First-principles data

Within r2SCAN, orthorhombic Sr2MgAu (space group Amm2, orthorhombic) is found to have a formation energy from the elements of -0.42 eV/atom.

tetragonal AgZn2AlSe4 (space group I-42m, tetragonal) was studied in DD-RSH-CAM, where its calculated energy gap equals 2.74 eV.

InGa6P5As2 (space group R3m) was studied in GFN1-xTB (tight binding), where its lowest ω_opt(Γ) (< 0 if imaginary) equals 28.44 cm⁻¹.

ZnAg2SnTe4 (space group I-42m) was studied in MACE-MPA-0 (machine-learned potential), where its elastic stiffness coefficient c44 equals 15.00 GPa, its isotropic Poisson ratio (VRH) equals 0.365, its speed of sound (longitudinal, polycrystalline) equals 2.951 km s⁻¹, its polycrystalline shear wave velocity equals 1.361 km s⁻¹ and its Debye temperature from elastic wave velocities equals 142.0 K.